Simulation summary

La2PtGe2 in C2/m was studied in DFT-r2SCAN, where its interband ε2 (0.5 eV) equals 42, its interband ε2 (0.75 eV) equals 31, its interband ε2 (1 eV) equals 20, its interband ε2 (1.25 eV) equals 16, its interband ε2 (1.5 eV) equals 17 and its interband ε2 (2 eV) equals 16.